DFT-HSE06 predicts that Ca$_{6}$Ge$_{2}$SO (No. 12) (remark: doubtful: it includes the strain energy of another functional's geometry) has an energy of mixing from Ca3GeO and Ca3GeS in the Imma structure of 34.65 meV/atom.